the study of a defect (r2SCAN+rVV10, against HSE06's band edges, with one trapped carrier's self-interaction removed) predicts that P on the S site (PS) in ZnBeS2 (Pna21) has a defect's formation energy in mid-gap, under the growth that favours it of 0.45 eV.